Calculated properties

MgCdIn4O8 (F-43m); sX-LDA (remark: doubtful: it includes the strain energy of another functional's geometry); CdIn2O4–MgIn2O4 mixing energy (Fd-3m endmembers as reference) 12.86 meV atom⁻¹